a-SiO2 (4.1 OH/nm²), band of the antisymmetric Si-O stretch of O bonded to two Si (the lower in wavenumber of 2 such; one mode per cell) at the reacting site after the step O-H* + O-SiMe2(NMe2)* → (O)2SiMe2* + HNMe2 (earlier: SiMe2(NMe2)2 binds at O-H and loses NMe2 as HNMe2), A_cell = 1.5 nm² / r²SCAN+rVV10 (remark: not checked against measurements; one small patch, and a learned potential made the glass; the product may have lower forms) / infrared intensity (per cell, field normal to the surface) 0.3 km/mol